LDA (CP2K, on a learned potential's structure) run on a (10-11) grain boundary in Ru with O in hole 1 finished: specific grain boundary resistance = 0.803 fΩ m²
r2SCAN (VASP) run on O₂ on Pd(111) with 1/2 ML O* finished: energy barrier for O₂ dissociation = 1.75 eV, energy change on dissociative chemisorption of O₂ = 0.41 eV, φ of the starting surface before O₂ is added = 6.28 eV
kinetic Monte Carlo on the mean of r2SCAN and BEEF-vdW run on molybdenum (110) surface with adsorbed O from an O₂ exposure of 30 × 10⁻⁶ Torr·s at 200 K finished: Θ(O) = 0.98 ML
r2SCAN (VASP, relaxed, cells: 2) run on B for Si in plane 5 (site 1, with 4 Si as neighbours) at a contact of amorphous Ti0.50Si0.50 on Si, sample 5 finished: segregation energy with respect to a bulk site = -0.79 eV, change in electron barrier height (ΔΦB,n) = 0.909 eV, V_doped − V_undoped = -10.9 Å^3
kinetic Monte Carlo on the mean of r2SCAN and BEEF-vdW run on O adsorbed on monolayer Pt on Ru(0001) after exposure to 1000 L of O₂ at 400 K finished: Θ(O) = 0.00 ML
r²SCAN run on Sn for Si in plane 2 (site 4, with 1 Ti and 4 Si as neighbours) at a contact of amorphous Ti0.50Si0.50 on Si, sample 15 finished: V_doped − V_undoped = 8.93 Å^3, post-dopant-removal residual energy = 0.0016 eV, absolute value of the volume change that persists after the dopant is removed = 0.18 Å^3
HSE06 (VASP, on relaxed structures, arrangements: 3, test path: True) run on Bi migration along the O-Si⁴⁺-O path in amorphous SiO₂ (model C, around site 60, Si-O-Si angles 131° and 129°) finished: migration barrier = 1.94 eV
r2SCAN (VASP, unrelaxed, cells: 4, k points: 2) run on As_Ge substitutional defect with 5 Ti, 1 Ge and 1 Si neighbours in the a-Ti₀.₃₃(Si,Ge)0.67 contact layer on Si₀.₅Ge₀.₅ (site 5 of sample 2) finished: segregation energy with respect to a bulk site = -1.06 eV, change in electron barrier height (ΔΦB,n) = -0.049 eV
HSE06 (VASP, on a learned potential's structure, mesh: 2) run on Si atom jump along Si(0)–Si(2+)–O (entry 32, d(Si–Si) = 2.36 Å, θ(Si–O–Si) = 142°) in Si(001)/SiO₂ interface model A finished: energy difference for the hop (final minus initial) = 0.06 eV
HSE run on jump of phosphorus along O–Si(IV)–O around site 128 in model D of amorphous SiO₂ (∠Si–O–Si = 150° and 133°) finished: formation energy referenced to the atom in crystalline Si = 4.53 eV, energy difference for the hop (final minus initial) = -1.85 eV, migration barrier = 1.90 eV
HSE run on Te hopping along O-Si⁴⁺-AlH(for O) at a Si(001)/SiO2 interface, model B (around 30: Si-O-Si 153° and 157°) finished: energy difference for the hop (final minus initial) = -2.12 eV, migration barrier = 0.23 eV
HSE06 (VASP, unrelaxed) run on aluminum replacing silicon at site 1 (surrounded by 3 Ge and 1 Si) in atomic layer 3 of sample 4 of an amorphous Ti₀.₅₀(Si,Ge)0.50 contact on Si₀.₅Ge₀.₅ finished: segregation energy with respect to a bulk site = -0.77 eV, change in electron barrier height (ΔΦB,n) = 0.453 eV
kinetic Monte Carlo on the mean of r2SCAN and BEEF-vdW run on O adsorbed on monolayer Pd on Ru(0001) after exposure to 1 L of O₂ at 450 K finished: Θ(O) = 0.00 ML
HSE run on boron diffusing via Si⁰–Si³⁺–O at the SiO₂/Si(110) interface strained by -1.2% (model A, entry 34: d(Si–Si) = 2.42 Å, ∠Si–O–Si = 143°) finished: formation energy referenced to the atom in crystalline Si = 1.56 eV, energy difference for the hop (final minus initial) = 0.990 eV, migration barrier = 1.88 eV
r2SCAN (our DFT code, unrelaxed, spin orbit: False) run on In_Si at the a-Ti₀.₅₀Si₀.₅₀/Si contact (sample 11, plane 1, site 1, neighbours: 3 Ti, 3 Si) finished: segregation energy with respect to a bulk site = -1.27 eV, change in electron barrier height (ΔΦB,n) = 0.021 eV
r²SCAN run on P substituting for Ge in an amorphous Ti₀.₆₂(Si,Ge)0.38 contact film on Si₀.₅Ge₀.₅ (sample 4, site 6, 7 Ti and 2 Si neighbors) finished: V_doped − V_undoped = -2.05 Å^3, post-dopant-removal residual energy = 0.0011 eV, absolute value of the volume change that persists after the dopant is removed = 0.030 Å^3
r2SCAN (VASP, hop ceiling: 8) run on rhodium (111) surface with adsorbed O from an O₂ exposure of 1000 × 10⁻⁶ Torr·s at 250 K finished: E_ads of the last O atoms = -1.55 eV, average adsorption energy per O atom = -1.85 eV
r2SCAN (VASP, relaxed, arrangements: 3, cutoff ev: 520, force limit: 0.025, test path: True) run on Cu hopping along O-Si⁴⁺-O in amorphous SiO2, model B (around 70: Si-O-Si 132° and 141°) with charge +1 finished: migration barrier = 0 eV
the mean of r2SCAN and BEEF-vdW run on oxygen on a monolayer of Ir on Ir on Pt(111) finished: O chemisorption energy at 1/4 ML = -1.80 eV, energy of interchanging the first and second layers of the O-covered surface = 0.00 eV atom⁻¹
r²SCAN run on Cu Σ27(115) GB with vacancies at both the open site and the compressed site finished: segregation energy normalized by the number of defects = -1.17 eV, grain-boundary energy γGB = 0.817 J/m2, excess volume = 0.172 Å, specific grain boundary resistance = 0.082 fΩ m²
HSE06 (our DFT code, on a learned potential's structure, coarse mesh) run on Cu Σ27(115) GB with O segregated to interstitial position 1 finished: segregation energy normalized by the number of defects = -0.79 eV
PET-MAD (a learned potential) run on O adsorbed on monolayer Al on Mo(110) finished: O chemisorption energy at 1/4 ML = -5.43 eV, differential Ead of O (θ from 1/4 to 1/2 ML) = -5.24 eV, differential O adsorption energy from 1/2 to 1 ML = -6.11 eV, out-of-plane O vibration frequency at 1/4 monolayer = 353 1/cm
r2SCAN (our DFT code, on a learned potential's structure) run on a Σ19(116) grain boundary in Mo with O in hole 2 finished: specific grain boundary resistance = 0.971 fΩ m²
r2SCAN (VASP) run on oxygen on a monolayer of Rh on Ir(111), after 100 L of O2 at 300 K finished: E_ads of the last O atoms = -1.69 eV, average adsorption energy per O atom = -1.90 eV